Simulation summary

ScZrZn3, (010) slab, about 13 Å thick (on the ordered crystal's own axes), with Lu for the outermost Sc by r2SCAN → calculated band gap 0.00 eV
CsLiCdO2 (010) surface (space group P-1, triclinic), 22.5 Å film by HSEsol → calculated band gap 2.63 eV
P4N6O (010) surface (space group Pnnm, orthorhombic), 6.9 Å film by AM05 → calculated band gap 2.25 eV
VCoGe (space group Pnma, orthorhombic) by HSE12s → calculated band gap 0.00 eV
Mg8S6TeSe (space group I-42m) by HSE06 → calculated band gap 3.19 eV
RhBi2 (space group P21/c), (010) surface, 6.8 Å film by HSE06 → calculated band gap 0.26 eV; vs observed: bulk RhBi2 (phase not stated): band gap = 0 eV (a metal, no gap)
Ca3SnSe4, (110) slab, about 12 Å thick ({100} on the underlying cubic axes), with Mg for the outermost Ca by HSE06 → calculated band gap 1.45 eV
Mg5La4Y (110) surface (space group P4/mmm, tetragonal), 11.0 Å film by HSE06 → calculated band gap 0.00 eV
KHSe3 (space group P-1, triclinic) by HISS → calculated band gap 1.89 eV
LaPd6Sb (space group P4/mmm, tetragonal) by PBEsol → calculated band gap 0.00 eV
MgPb2SSe2 (11-20) surface (space group P3m1, trigonal), 6.1 Å film by sX-LDA → calculated band gap 1.10 eV
ZrV2Te6 (space group C2/m, monoclinic), 2D form, 1 layer by HSE06+D3(BJ) → calculated band gap 0.00 eV
LT-HfMo2O8 by PBEsol → calculated band gap 3.30 eV
alpha-RuP4 (space group P21/c), (010) surface, 9.3 Å film by r2SCAN+rVV10 → calculated band gap 0.50 eV; vs observed: bulk RuP4 (r, CdP4 type, P21/c): band gap = 0.38 eV (powder, 300 to 500 K, thermal gap, twice the resistivity activation energy, resistivity vs temperature)
MgAg2GeTe4 (space group I-42m), (100) surface, 6.3 Å film by HSE06 → calculated band gap 2.18 eV
Pt4Zn3Au (space group Fmm2, orthorhombic) by r2SCAN → calculated band gap 0.00 eV
Pt3Au (space group P4/mmm), (110) surface, 7.9 Å film by HSE06 → calculated band gap 0.00 eV
Fe3Al5 (110) surface (space group P4/mmm, tetragonal), 4.1 Å film by r2SCAN → calculated band gap 0.00 eV
Sn2PtSe6 (space group C2/m, monoclinic) by HSE06 → calculated band gap 1.04 eV
CuCN2 (space group Cmcm, orthorhombic), 2D form, 1 layer by LDA → calculated band gap 0.00 eV
Nb8Fe (space group Fmmm) by HSEsol → calculated band gap 0.00 eV
PdNiGe (10-10) surface (space group P-62m, hexagonal), 16.1 Å film by HSE06 → calculated band gap 0.00 eV
LaPdCuSn2 (space group P4/nmm, tetragonal) by HISS → calculated band gap 0.00 eV
TiTaNiAu (110) surface (space group P4mm, tetragonal), 6.7 Å film by HISS → calculated band gap 0.00 eV
Sc2Zn (100) surface (space group Pnma, orthorhombic), 12.3 Å film by HSE06 → calculated band gap 0.00 eV
Ag4Cu5 (space group C2/m) by WC → calculated band gap 0.00 eV
Nb4Co3Ni5 (space group Amm2, orthorhombic) by r2SCAN → calculated band gap 0.00 eV
In2BiSe (space group C2/m, monoclinic) by HSE12s+SOC → calculated band gap 0.00 eV
Ta3TiC4 (11-20) surface (space group R-3m, rhombohedral), 6.2 Å film by HISS → calculated band gap 0.00 eV
Cr2Pd2C (space group R-3m), (10-11) surface, 9.6 Å film by HSE06 → calculated band gap 0.00 eV
AuAg4, (001) film, about 10 Å thick ({100} on the underlying cubic axes), with Li for the outermost Ag by mBEEF → calculated band gap 0.00 eV
Cd4S3Se (space group Cm, monoclinic) by evGW@r2SCAN → calculated band gap 2.07 eV